DFT results

stannite GaZn$_{2}$CuSe$_{4}$, temperature: 600, bands: hse06, carriers: holes, doping: 19 by phonons at Γ and the response to a field (r2SCAN) -> static permittivity, as AMSET was given it 10.4, polar phonon's effective energy 30 meV